Q: What does ωB97M-V/SMD//B3LYP-D4 give for the intermediate in the aqueous cleavage of the Si-Si bond of Si(SiH3)(OH)2-SiH3 (a cluster model of silicon) by HF (1 further explicit water, etchant at 1 mol/L, associative path; at this point: adduct)?
A: The Si–Si(leaving group) Wiberg bond index is 0.92, the IAO charge on the central Si atom is 1.14 e, the IAO charge on the leaving Si is 0.33 e and the Si-F WBO (newly formed bond) is 0.42.